DFT results

formula & symmetry & system & method & cubic forces at classical thermal displacements percent of harmonic & four phonon percent of heat carrying phonons scattering & tunnelling percent of conductivity \\
\hline
GeTe2 & I-42d & at 600 K & r2SCAN+rVV10 & 27 & 21 & 14 \\
Al$_2$Sr$_2$GeO$_7$ & P2$_1$ & at 600 kelvin & r²SCAN & 22 & 17 & 31 \\
Cu2BS3 & Cc & at 600 K & r²SCAN & 26 & 16 & 6 \\
UBa$_3$TlS$_6$ & R$\bar{3}$c & at 300 kelvin & r2SCAN+rVV10 & 18 & 7 & 17 \\
Sc$_2$CaTe$_4$ & P2/m & at 600 kelvin & r2SCAN+rVV10 & 27 & 12 & 8 \\
AsBiSr$_{2}$Zn & P2$_{1}$/m, no. 11 & at 300 K & r2SCAN+rVV10 & 21 & 10 & 6 \\
Li$_4$P$_2$O$_7$ & P$\bar{1}$ & at 300 kelvin & r²SCAN & 14 & 16 & 9 \\
Al$_2$Cu$_2$Te$_3$S & C2 & at 600 kelvin & r2SCAN+rVV10 & 29 & 24 & 3 \\
CrSO$_4$F & C2/c & at 600 kelvin & r2SCAN+U & 19 & 32 & 21 \\
α-B$_2$O$_3$ & P3$_1$21 & at 300 kelvin & r²SCAN & 12 & 14 & 4 \\
F$_{6}$FeGa & R$\bar{3}$, no. 148 & at 300 K & r2SCAN+U & 19 & 9 & 5 \\
FeAsO$_4$ & P$\bar{1}$ & at 600 kelvin & r2SCAN+U & 23 & 18 & 11 \\